Calculations on CaCd2ZnO4 (space group Pm) (+1.2% shear strain between [010] and [001]) with PBE yield a mean distance to the nearest neighbour of 2.114 Å, a shortest distance from O to its first shell of neighbours of 1.978 Å and a longest distance from O to its first shell of neighbours of 2.307 Å.

Calculations on In2Al2S3Se (space group Pm) ((010) biaxial strain, ε∥ = +1.5%, ε⊥ = 0) with PBEsol yield a mean distance to the nearest neighbour of 2.453 Å, a shortest distance from Se to its first shell of neighbours of 2.651 Å and a longest distance from Se to its first shell of neighbours of 2.678 Å.

With PBE+D3(BJ), we obtain for InGaS2 (space group P63mc) (lattice parameters set to InGaSe2 values) a mean distance to the nearest neighbour of 2.494 Å and a mean distance from the S site to its 3 nearest neighbours of 2.494 Å.

Calculations on BiAlO3 (space group R3c) (lattice parameters set to BiFeO3 values) with PBEsol yield a mean distance to the nearest neighbour of 1.991 Å and a mean distance from the Al site to its 6 nearest neighbours of 1.987 Å.

Calculations on Cs3ScCl6 (space group Fm-3m) (lattice parameters set to Rb3ScCl6 values) with r2SCAN yield a mean distance to the nearest neighbour of 2.807 Å and a mean distance from the Cs site to its first shell of neighbours of 3.758 Å.

Calculations on SnTe2 (space group P-3m1) (on the lattice of PtTe2) with PBE+D3(BJ) yield a mean distance to the nearest neighbour of 2.837 Å and a mean distance from the Sn site to its 6 nearest neighbours of 2.837 Å.

Calculations on L21 Rh2CuSn ((001) biaxial strain, ε∥ = +3.6%, ε⊥ = 0) with PBE yield a mean distance to the nearest neighbour of 2.758 Å, a shortest distance from Rh to its first shell of neighbours of 2.758 Å and a longest distance from Rh to its first shell of neighbours of 2.758 Å.

With PBEsol, we obtain for V3Ge (space group Pm-3m) (lattice parameters set to Nb3Ge values) a mean distance to the nearest neighbour of 2.865 Å and a mean distance from the V site to its 12 nearest neighbours of 2.865 Å.

With PBEsol, we obtain for a sheet of ZnAl2Se4 a mean distance to the nearest neighbour of 2.408 Å, a height between the outermost atoms of 9.592 Å, a lattice constant a of 3.814 Å and a mean distance from the Se site to its first shell of neighbours of 2.449 Å.

Calculations on PbAl2SnO6 (space group P-3m1) (lattice parameters set to PbAl2GeO6 values) with PBE+D3(BJ) yield a mean distance to the nearest neighbour of 1.926 Å and a mean distance from the Sn site to its 6 nearest neighbours of 2.086 Å.

With PBEsol, we obtain for Sr2RuSnO6 (space group C2/m) (shear strain of +4.5% between the [010] and [001] directions) a mean distance to the nearest neighbour of 2.094 Å, a shortest distance from Sn to its first shell of neighbours of 2.036 Å and a longest distance from Sn to its first shell of neighbours of 2.099 Å.

With PBEsol, we obtain for a 2D slab of NiPtO4 (under an in-plane biaxial strain of +4%) a mean distance to the nearest neighbour of 1.944 Å, a height between the outermost atoms of 1.770 Å, a shortest distance from O to its first shell of neighbours of 1.915 Å and a longest distance from O to its first shell of neighbours of 2.029 Å.

Calculations on SnGaGe2 (space group Pmm2) (lattice parameters set to SnSiGe2 values) with PBEsol yield a mean distance to the nearest neighbour of 2.677 Å and a mean distance from the Ga site to its 6 nearest neighbours of 2.785 Å.

With PBEsol, we obtain for Mg2Sc (space group P63/mmc) (lattice parameters set to Mg2Y values) a mean distance to the nearest neighbour of 3.297 Å and a mean distance from the Sc site to its 12 nearest neighbours of 3.305 Å.

Calculations on VMoN2 (space group P-6m2) ((0001) biaxial strain, ε∥ = -1.5%, ε⊥ = 0) with PBEsol yield a mean distance to the nearest neighbour of 2.070 Å, a shortest distance from N to its first shell of neighbours of 2.029 Å and a longest distance from N to its first shell of neighbours of 2.146 Å.

With PBE, we obtain for SrPbO3 (space group Pm-3m) (on the lattice of SrTiO3) a mean distance to the nearest neighbour of 2.134 Å and a mean distance from the Pb site to its 6 nearest neighbours of 1.971 Å.

Calculations on CuScI3Br (space group Cm) (on the lattice of CuGaI3Br) with PBE+D3(BJ) yield a mean distance to the nearest neighbour of 2.682 Å and a mean distance from the Sc site to its 6 nearest neighbours of 2.800 Å.

With PBE, we obtain for a 2D slab of SnPb3S2Se2 a mean distance to the nearest neighbour of 2.739 Å, a height between the outermost atoms of 2.841 Å, a lattice constant a of 4.416 Å, a lattice constant b of 8.570 Å and a mean distance from the Pb site to its 3 nearest neighbours of 2.889 Å.

Calculations on a sheet of In4SSe3Te2 with PBE yield a mean distance to the nearest neighbour of 2.762 Å, a height between the outermost atoms of 6.836 Å, a lattice constant a of 4.012 Å, a lattice constant b of 7.111 Å and a mean distance from the In site to its 6 nearest neighbours of 2.867 Å.

Calculations on IrRhCo2 (space group R-3m) (shear strain of +1.5% between the [0001] and [1-100] directions) with PBEsol yield a mean distance to the nearest neighbour of 2.553 Å, a shortest distance from Rh to its first shell of neighbours of 2.550 Å and a longest distance from Rh to its first shell of neighbours of 2.620 Å.

Calculations on Zn2SSe (space group R3m) (uniaxial strain ∥ [0001]: +2.4%, transverse dimensions constant) with PBEsol yield a mean distance to the nearest neighbour of 2.372 Å, a shortest distance from S to its first shell of neighbours of 2.347 Å and a longest distance from S to its first shell of neighbours of 2.369 Å.

With PBEsol, we obtain for V2O5 (space group Pmm2) (lattice parameters set to Ta2O5 values) (remark: doubtful: a control may not isolate what it is meant to, or may not be quite as described) a mean distance to the nearest neighbour of 1.813 Å and a mean distance from the V site to its first shell of neighbours of 2.022 Å.

With PBE, we obtain for YSc2GaN4 (space group R3m) (on the lattice of YSc2InN4) a mean distance to the nearest neighbour of 2.304 Å and a mean distance from the Ga site to its 6 nearest neighbours of 2.274 Å.

Calculations on BaSrTi2O6 (space group I4mm) (+3% shear strain between [001] and [100]) with PBE yield a mean distance to the nearest neighbour of 2.041 Å, a shortest distance from Sr to its first shell of neighbours of 2.677 Å and a longest distance from Sr to its first shell of neighbours of 3.083 Å.

Calculations on Sr2NiMoO6 (space group Fm-3m) (shear strain of +1.5% between the [001] and [110] directions) with PBEsol yield a mean distance to the nearest neighbour of 2.087 Å, a shortest distance from Ni to its first shell of neighbours of 1.996 Å and a longest distance from Ni to its first shell of neighbours of 1.997 Å.

Calculations on delafossite CuRhO2 (shear strain of +1.5% between the [0001] and [1-100] directions) with PBEsol yield a mean distance to the nearest neighbour of 1.879 Å, a shortest distance from O to its first shell of neighbours of 1.827 Å and a longest distance from O to its first shell of neighbours of 2.036 Å.

With PBE+D3(BJ), we obtain for Ti2Se3Te (space group P-3m1) (lattice parameters set to Hf2Se3Te values) a mean distance to the nearest neighbour of 2.650 Å and a mean distance from the Ti site to its 6 nearest neighbours of 2.651 Å.

With PBE, we obtain for ScGaO3 (space group C2/m) ((010) biaxial strain, ε∥ = +2.4%, ε⊥ = 0) a mean distance to the nearest neighbour of 1.934 Å, a shortest distance from Ga to its first shell of neighbours of 1.887 Å and a longest distance from Ga to its first shell of neighbours of 1.918 Å.

With PBE, we obtain for Y2O3 (space group R-3c) ((11-20) biaxial strain, ε∥ = -2.4%, ε⊥ = 0) a mean distance to the nearest neighbour of 2.204 Å, a shortest distance from O to its first shell of neighbours of 2.204 Å and a longest distance from O to its first shell of neighbours of 2.340 Å.

Calculations on a sheet of Zn2NBr with PBE yield a mean distance to the nearest neighbour of 2.107 Å, a height between the outermost atoms of 3.670 Å, a lattice constant a of 3.535 Å and a mean distance from the Br site to its 3 nearest neighbours of 2.567 Å.

With PBEsol, we obtain for Fe3Co (space group Pm-3m) (lattice parameters set to Fe3Pt values) a mean distance to the nearest neighbour of 2.597 Å and a mean distance from the Co site to its 12 nearest neighbours of 2.597 Å.

Calculations on Ba2RuMnBi4 (space group I-4m2) ((001) biaxial strain, ε∥ = +1.5%, ε⊥ = 0) with PBE (remark: doubtful) yield a mean distance to the nearest neighbour of 3.092 Å, a shortest distance from Bi to its first shell of neighbours of 2.700 Å and a longest distance from Bi to its first shell of neighbours of 3.304 Å.